Calculated properties

Task: estimate the DFT-r2SCAN result for B18Ba2Y (P4/mmm, tetragonal).
Answer: real permittivity ε′ at 633 nm 6.6 and optical dielectric constant (imaginary part, 633 nm) 1.0

Q: What does DFT-r2SCAN give for In2Mg5Pd (I4/mmm, tetragonal)?
A: The real permittivity ε′ at 633 nm is -25 and the optical dielectric constant (imaginary part, 633 nm) is 18.